Q: What does TASK give for O_i point defect near the interface of a-HfO2 on a-In3GaZn2O8 (1.0 Å into the amorphous HfO2 from interface 1, bonded to 1 In + 2 O at charge +2, bonded to 1 Hf + 1 In + 1 Zn at charge -2) (remark: one site in one model; one charge is only metastable; the same calculation in HSE06 missed its lab check)?
A: The transition level above valence band of amorphous In3GaZn2O8 (+2/+1) is -1.47 eV.

Q: What does HISS give for an O vacancy with 2 N in place of 2 O beside it near the interface of amorphous Al2O3 on amorphous In3GaZn2O8 (0.4 Å into the amorphous In3GaZn2O8 from interface 1) (remark: one site in one model; a metastable level in HSE06; the glass itself may hold the carrier; an unsure charge correction; the same calculation in HSE06 missed its lab check)?
A: The transition level above valence band of amorphous In3GaZn2O8 (+4/+3) is 2.65 eV.